Calculated properties

Q: What does a mean-field microkinetic model on r²SCAN+rVV10//rev-vdW-DF2 (worse than guessing on published processes) give for Ti5Si3 grown by thermal ALD on Si/Ti-terminated Ti5Si3(0001) with a Ti(CH3CH(CH3)O)4 → Si2Cl6 → H2 cycle (doses: 10 Pa for 2 s then 100 Pa for 10 s then 100 Pa for 10 s, with 5 s purges) (remark: this model missed its lab check; the model has no sink for the precursor's carbon, so any that stays limits growth; some by-products' volatility is assumed; no growth of Ti5Si3, with solid TiCl3 favoured; that may be false, as this functional puts deposition too far uphill)?
A: The net growth per cycle of silicon at a deposition temperature of 100 °C is 0.00 atoms/nm² and the net growth per cycle of titanium at a deposition temperature of 100 °C is 0.00 atoms/nm².

Task: estimate the result of a mean-field microkinetic model on optB88-vdW//rev-vdW-DF2 (worse than guessing on published processes) for thermal ALD of TiSi2 on Si-terminated C49-TiSi2(021) (axes a < c < b) from TiCpCl3, then SiH4 (doses: 10 Pa for 2 s then 100 Pa for 10 s, with 5 s purges) (remark: this model missed its lab check; the model has no sink for the precursor's carbon, so any that stays limits growth; no growth of TiSi2, with solid SiC favoured; that may be false, as this functional puts deposition too far uphill).
Answer: net growth per cycle of silicon at a deposition temperature of 100 °C 0.00 atoms/nm², net growth per cycle of titanium at a deposition temperature of 100 °C 0.00 atoms/nm², net growth per cycle of silicon at a deposition temperature of 200 °C 0.00 atoms/nm², net growth per cycle of titanium at a deposition temperature of 200 °C 0.00 atoms/nm², net growth per cycle of silicon at a deposition temperature of 300 °C 0.00 atoms/nm² and net growth per cycle of titanium at a deposition temperature of 300 °C 0.00 atoms/nm²

Q: What does a mean-field microkinetic model on r²SCAN+rVV10//rev-vdW-DF2 (worse than guessing on published processes) give for thermal ALD of ZrSi2 on Si-terminated ZrSi2(021) (setting with c < a < b) by sequential exposure to Zr(N(CH3)2)4 and then SiH3Cl (doses: 10 Pa for 2 s then 100 Pa for 10 s, with 5 s purges) (remark: this model missed its lab check; growth from the precursor alone may be false; the model has no sink for the precursor's carbon, so any that stays limits growth; saturation is unsure, as dense layers rebuild the surface; self-limited growth, off the film's composition, with solid C favoured; the cycles swing, perhaps falsely, and their mean is taken)?
A: The net growth per cycle of silicon at a deposition temperature of 200 °C is 0.21 atoms/nm² and the net growth per cycle of zirconium at a deposition temperature of 200 °C is 0.21 atoms/nm².